one-shot HSE06 on r2SCAN+rVV10 orbitals and geometries gives a free-standing Hf0.5Zr0.5O2 slab (parent phase: polar orthorhombic Pca21, orientation: (101), cation layers: 8) (c-axis polarization, plane-by-plane Hf/Zr alternation, top and bottom each with 1 × (2 Cl in place of one O) per 37 Å² cell) (remark: not checked against measurements; includes the effect of the field from its faces' net charge; it may have no barrier to the lower form; only metastable) an excess energy per surface area (mean of both faces, relative to the crystal and free HCl and H2O at 0 K) of 0.680 J/m² and an energy relative to the bulk monoclinic (P21/c) phase and free HCl and H2O at 0 K of 261.5 meV per cation.
PBEsol on r2SCAN+rVV10 geometries gives a free-standing ZrO2 slab (parent phase: polar orthorhombic Pca21, orientation: (101), cation layers: 5) (bulk P ∥ c, clean slab) (remark: not checked against measurements; includes the effect of the field from its faces' net charge; it may have no barrier to the lower form; only metastable) an excess energy per surface area (mean of both faces, relative to the crystal) of 1.673 J/m² and an energy relative to the bulk monoclinic (P21/c) phase of 826.6 meV per cation.